First-principles data

DFT (PBEsol) run on orthorhombic ordered In₀.₂₅Al₀.₇₅N [Amm2], ε_biax = -1.5% in the (001) plane finished: volume = 11 Å³/atom
DFT (LDA) run on FeGe2 [I4/mcm], +1.6% biaxial strain in the (110) plane finished: density of states within about 0.2 eV of the Fermi level = 0.569 states/eV per atom, spin polarisation near the Fermi level = -20.44 %, largest spin moment on one atom = 1.250 μB [measured: unstrained FeGe2 (I4/mcm): ordered moment = 1 μB (for Fe, 4.2 K, approximate)]
MS2 run on rhombohedral ScGeSbTe₄ [R3m] (remark: doubtful: it includes the strain energy of another functional's geometry) finished: formation energy = -0.5 eV/atom
DFT (PBEsol) run on Ti2MoAl [Fm-3m] finished: volume = 16 Å³/atom
hybrid DFT (HSE06) run on tetragonal Mo₄PdSi₅ [P4/mmm], using the Ru₄PdSi₅ cell parameters (remark: doubtful) finished: density of states within about 0.2 eV of the Fermi level = 0.709 states/eV per atom
DFT (PBEsol) run on monoclinic NbV₂Al₃ [C2/m] finished: density of states within about 0.2 eV of the Fermi level = 0.593 states/eV per atom
DFT (PBEsol) run on tetragonal InAl₂P₂As [I4̄m2] finished: hole mass (harmonic mean over directions) = 0.243 m_e, shear modulus (Hill average) = 38.86 GPa, Young's modulus (Hill average) = 99.45 GPa, elastic constant C11 = 135.7 GPa, elastic constant C12 = 33.11 GPa
r2SCAN+D3(BJ) run on SrSnP2O8 [C2/m] (remark: without LO-TO splitting) finished: highest zone-center phonon = 1207 cm-1